Computed values

Formula, Symmetry, Case, Functional, Remark, Result
orthorhombic ordered Hf0.75Zr0.25O2, "Amm2, No. 38", +3% biaxial strain in the (001) plane, DFT-r2SCAN, -, mean atomic volume 11.7 Å3/atom
tetragonal Pb4 Se1 Sn1 Te4, "I4/mmm, No. 139", -, PET-MAD-S 1.6 (machine-learned potential), without LO-TO splitting, ω_max(Γ) 138 cm⁻¹
Cd2Zn2S3Se, P3m1, on the lattice of Mg2Zn2S3Se, DFT-PBEsol, without LO-TO splitting, ω_max(Γ) 354 cm⁻¹
Pd7In, I4/mmm, -1.5% uniaxial strain along [001], DFT-PBEsol, doubtful, energy relative to the unstrained structure 0.932 meV atom⁻¹
orthorhombic Co5 Ti3, "Cmmm, No. 65", "+1% uniaxial strain along [001], other dimensions held", BEEF-vdW, -, density of states within about 0.2 eV of the Fermi energy 0.619 states/eV per atom; DOS spin polarization near EF -18.55 %; highest spin magnetic moment among all atomic sites 0.645 Bohr magnetons
trigonal Co1 Nb2 Ni2 Si4, "P3m1, No. 156", -, DFT-r2SCAN, -, formation energy -0.20 eV/atom
triclinic C2 Cu1 F6 O6 S2, "P-1, No. 2", -, DFT (LDA), doubtful, formation energy -1.54 eV/atom
monoclinic Al1 As4 Ga1 In1 Sc1, "Pm, No. 6", at 0.5 GPa, AM05, -, CBM effective mass 0.09 m_0
TiNbTe, P4/nmm, -, TPSS, doubtful: it includes the strain energy of another functional's geometry, formation energy -0.48 eV/atom
trigonal Cu2 La1 Li1 Ni2, "P-3m1, No. 164", +2% biaxial strain in the (10-10) plane, DFT-HSE06, -, density of states within about 0.2 eV of the Fermi energy 0.389 states/eV per atom
orthorhombic B4 Co1 Cu1 Fe2, "Imm2, No. 44", -, AM05, -, density of states within about 0.2 eV of the Fermi energy 0.529 states/eV per atom; DOS spin polarization near EF -41.11 %; highest spin magnetic moment among all atomic sites 0.832 Bohr magnetons
tetragonal Ge2 Hf1 Ta2, "P4/mbm, No. 127", +1% uniaxial strain along [110], PET-OMat-S (machine-learned potential), -, mean atomic volume 17.5 Å3/atom
trigonal Mg5 Se4 Te2 Zn1, "P3m1, No. 156", -, PET-OMat-S (machine-learned potential), -, lowest q = 0 optical phonon frequency ν_opt (minus sign if imaginary) 24.35 cm⁻¹
orthorhombic Al4 Ba1 Ca1 Se4 Te4, "C222, No. 21", +1.5% uniaxial strain along [010], DFT-PBEsol, -, hole eff. mass (directional harmonic avg.) 0.597 m_0; energy relative to the unstrained structure 0.733 meV atom⁻¹; uniaxial stress σ (positive in tension) 0.532 GPa
orthorhombic Ag1 Ca2 S4 Sb1, "Imma, No. 74", Imma order with 62% unlike pairs, MACE-MPA-0 (machine-learned potential), -, bulk modulus K 63 GPa
monoclinic Fe1 S6 V2, "C2/m, No. 12", -, r2SCAN+D3(BJ), doubtful, density of states within about 0.2 eV of the Fermi energy 0.328 states/eV per atom
orthorhombic Co2 Fe5 Ni1, "Cmm2, No. 35", "+2% uniaxial strain along [100], other dimensions held", PET-OMat-S (machine-learned potential), -, energy relative to the unstrained structure 2.687 meV atom⁻¹; uniaxial stress σ (positive in tension) 3.736 GPa
GdSn3, P4/mmm, -1.5% uniaxial strain along [110], DFT-PBEsol, -, magnetic moment per atom 0.00 μB per atom
rhombohedral In5 N3 P2, "R3m, No. 160", -, MACE-MPA-0 (machine-learned potential), -, Voigt–Reuss–Hill shear modulus 34.57 GPa; E_VRH 91.08 GPa; elastic stiffness constant C11 134.6 GPa; elastic stiffness constant C12 52.72 GPa; elastic stiffness constant C13 53.22 GPa; elastic stiffness constant C33 163.8 GPa
trigonal ordered AlTe0.5Se0.5, "P3m1, No. 156", -, r2SCAN+rVV10, -, computed minimum vertical band gap 1.839 eV
LiZrNiIn, P4/nmm, -, optB86b-vdW, -, density of states within about 0.4 eV of the Fermi energy 0.578 states/eV per atom
trigonal Al2 Ni7, "P-3m1, No. 164", -, EAM (force field), without LO-TO splitting, ω_max(Γ) 314 cm⁻¹
PdAu2, C2/m, -1.2% uniaxial strain along [010], MACE-MPA-0 (machine-learned potential), -, mean atomic volume 17.1 Å3/atom
pyrite-type GeN2, -, -1% uniaxial strain along [111], DFT-PBEsol, -, photon energy at which the absorption coefficient reaches 10 μm⁻¹ 3.538 eV; R at 589 nm 23.06 %; refractive index n (λ = 589 nm) 2.848; optical extinction coefficient at a wavelength of 589 nm 0.000; refractive index n (λ = 193 nm) 2.476; optical extinction coefficient at a wavelength of 193 nm 1.892
cubic Al1 Rh2 Ti1, "Fm-3m, No. 225", on the lattice of TiCo2Al, DFT-HSE06, -, computed band gap 0.00 eV
tetragonal ordered Hf0.2Zr0.8N, "I4/mmm, No. 139", -2.4% biaxial strain in the (001) plane, DFT-r2SCAN, -, εzz (z normal to the (001) plane) 1.094 %
C4H20B4I2N2O6, P-1, at 3 GPa, MACE-MPA-0+D3(BJ) (machine-learned potential), -, mean atomic volume 9.5 Å3/atom
trigonal La1 P2 Pt2 Sr1, "P-3m1, No. 164", +2% biaxial strain in the (0001) plane, DFT-r2SCAN, -, "density of states within about 0.2 eV of the Fermi energy 0.215 states/eV per atom; average in-plane normal stress (+ tensile, − compressive) 5.098 GPa"
monoclinic Cd1 Cl2 S1 Sb2 Se1, "Cm, No. 8", -, DFT-HSE06, doubtful: it includes the strain energy of another functional's geometry, formation energy -0.36 eV/atom
trigonal Br6 Cd1 Pb2, "P-31m, No. 162", -1.5% uniaxial strain along [11-20], DFT (LDA), -, mean atomic volume 29.9 Å3/atom
orthorhombic Al6 Ta3 W2, "Cmmm, No. 65", -, LAK, -, density of states within about 0.4 eV of the Fermi energy 0.433 states/eV per atom
rhombohedral La4 Zn3, "R-3, No. 148", -, SCAN+rVV10, -, computed band gap 0.00 eV